{"compound": "Mg2TeS", "space_group": "Pna21", "method": "HSE", "calculated Eg (direct) [eV]": 3.68, "calculated band-gap energy (incl. SOC) [eV]": 3.49}
{"compound": "As2TeO8", "space_group": "P21/c", "method": "r2SCAN+rVV10", "compression modulus [GPa]": 86}